Simulation summary

When AuZn3 (Pm-3m) is calculated with PW91, the density of states N(E) averaged over approximately E_F ± 0.2 eV is 0.240 states/eV per atom, the average band velocity magnitude at E_F is 13.80 10⁵ m/s, the G_H is 39.52 GPa, the Young's modulus (Voigt–Reuss–Hill average) is 108.2 GPa, the elastic stiffness c11 is 187.8 GPa and the elastic stiffness c12 is 111.4 GPa.
When Pb4C3Ge (P-4m2) (at 2 GPa) is calculated with DFT (LDA) (remark: doubtful), the density of states N(E) averaged over approximately E_F ± 0.2 eV is 0.165 states/eV per atom.
We ran DFT-r2SCAN on NbVCN (R3m) and found that its density of states N(E) averaged over approximately E_F ± 0.2 eV is 0.424 states/eV per atom and its average band velocity magnitude at E_F is 4.511 10⁵ m/s.
We ran DFT (LDA) on YbGeP2 (P3m1) (at 4 GPa) and found that its density of states N(E) averaged over approximately E_F ± 0.2 eV is 0.777 states/eV per atom and its average band velocity magnitude at E_F is 2.843 10⁵ m/s.